rhombohedral RhSrBa3O6 in R-3c | DFT-r2SCAN | shear modulus G: 44.1 GPa | modulus of elasticity in tension: 115 GPa | transverse contraction ratio: 0.30 | crystal density: 6.31 g/cm3 | bulk modulus B: 96.2 GPa | universal elastic anisotropy index: 0.18
triclinic HgLaRb2F8 in P-1 | DFT-r2SCAN | magnetic moment per atom: 0.1 Bohr magnetons per atom